First-principles data

ZrTeS4, neutral Te vacancy in a sheet, 36-atom cell, from the pure elements by hybrid DFT (HSE06) (remark: doubtful: it includes the strain energy of another functional's geometry) → E<sub>form</sub> 3.40 eV
InHf<sub>4</sub>N in P2/m, no. 10, tin at the hafnium position (site 3 of 5), dopant: Sn, 6.25% by v2-sregTM (remark: doubtful: the average over energy may be far from the value at the Fermi level itself, and can even change the other way) → DOS near E<sub>F</sub> (about ±0.4 eV) 0.580 states/eV per atom